With HSE06, we obtain for the zirconium cobalt arsenide Zr₆CoAs₂ (space group P6̄2m) (r2SCAN structure) a ⟨vF⟩ of 4.49 ×10⁵ m/s.

With HSE06, we obtain for anti-ThCr2Si2-type La₂BiO₂ (r2SCAN structure) a ⟨vF⟩ of 11.4 ×10⁵ m/s.

Calculations on intermetallic HfPtGa (space group P6̄2c) (r2SCAN structure) with PBEsol yield a ⟨vF⟩ of 2.64 ×10⁵ m/s.

Calculations on the platinum gallium phosphide Pt₅GaP (space group P4/mmm) (r2SCAN structure) with HSE06 (remark: the lattice has imaginary phonons at 295 K in one or more functionals) yield a ⟨vF⟩ of 8.23 ×10⁵ m/s.